[rev-vdW-DF2] decomposition of adsorbed CNH to adsorbed NH and adsorbed atomic carbon on Al/Rh-terminated RhAl(110) (remark: this method missed its lab check): energy barrier for the surface reaction from the adsorbed initial state = 1.89 eV
[HSE06-D3(BJ)//r²SCAN+rVV10] a-Al₂O₃ with a surface OH coverage of 7.2 per nm², reaction [C6H6N]* + MoCp2H2 → H* + [C6H6N]MoH(C5H5)2 (MoCp2H2 = bis(cyclopentadienyl)dihydridomolybdenum) at a full inhibitor layer of aniline (bound by aniline + OH* → C6H6N* + H2O; 4.5 per nm²), less one molecule per cell,, 1.11 nm² cell (remark: not checked against measurements; one patch of a glass that a learned potential made; the slab has a lower form): net reaction energy with reactants and products at infinite separation = 1.82 eV